DFT results

free-standing (100) slab of tetragonal (P42/nmc) ZrO₂ with 8 cation layers, planes indexed using lattice constants 3.6, 3.6, 5.2 Å, after adsorption of 2 H₂O on each face of the 37 Å² cell / r2SCAN+rVV10 (remark: not checked against measurements) / energy measured from the monoclinic (P21/c) bulk and a reservoir of free H₂O at 0 K: 152.5 meV per cation / E(parent bulk) − E(monoclinic P21/c bulk): 60.9 meV per cation